First-principles data

According to RPBE, the (011) surface of Rh4GaGeAs2 (space group Pm) has a ΔE_H (RPBE) of -0.15 eV.
At the RPBE level, UAuSn(10-12) surface (space group P63mc) shows a ΔE_H (RPBE) of -0.11 eV, a CO adsorption energy using the revised PBE functional of Hammer, Hansen and Nørskov of -0.72 eV and a ΔE_H* − ΔE_CO* from RPBE of 0.60 eV.
According to RPBE, NiSnGe2As4(112) surface (space group I-42m) (remark: relaxed again to a volume 13% larger than its try's) has a ΔE_H (RPBE) of -0.16 eV.
At the RPBE level, Mn5NiPd20I2(001) surface (space group P4mm) (slab: large) shows a ΔE_H (RPBE) of 0.01 eV.
At the RPBE level, TiNb4Se8(0001) surface (space group P63/mmc) (slab: large) shows a ΔE_H (RPBE) of -0.34 eV.
According to RPBE, Mo4PdAu3C2(0001) surface (space group P-3m1) (slab: large) has a ΔE_H (RPBE) of 0.20 eV, a CO adsorption energy using the revised PBE functional of Hammer, Hansen and Nørskov of -0.62 eV and a ΔE_H* − ΔE_CO* from RPBE of 0.83 eV.
According to RPBE, the (001) surface of Ta3Au (space group P4/nmm) (slab: large) has a ΔE_H (RPBE) of 0.15 eV.
At the RPBE level, Pd6AuAl(31-2) surface (space group C2/m) shows a ΔE_H (RPBE) of -0.38 eV, an OH adsorption energy using the revised PBE functional of Hammer, Hansen and Nørskov of 0.03 eV and a ΔE_H* − ΔE_OH* from RPBE of -0.41 eV.